Calculated properties

- gamma-InSe [R3m], interstitial Mn: DFT-HSE06 distance between Mn and its nearest neighbor Se in the +2 charge state 2.73 Å, distance between Mn and its nearest neighbor Se in the 0 charge state 2.49 Å
- α-germanium selenide, point defect Mnᵢ: r²SCAN+rVV10 (remark: this charge state isn't settled) distance between Mn and its nearest neighbor Se in the +2 charge state 2.47 Å, distance between Mn and its nearest neighbor Se in the 0 charge state 2.44 Å, distance between Mn and its nearest neighbor Ge in the -1 charge state 2.43 Å
- arsenic triselenide [C2/m], point defect Mnᵢ: DD-RSH-CAM (remark: this charge state isn't settled) distance between Mn and its nearest neighbor Se in the +2 charge state 2.68 Å, distance between Mn and its nearest neighbor Se in the -1 charge state 2.51 Å